Calculated properties

intermetallic Mg₅VRh₆ (space group Cmmm), (010)-oriented surface, 19.4 Å film / r2SCAN / DOS within ~0.2 eV of E_F 0.428 states/eV per atom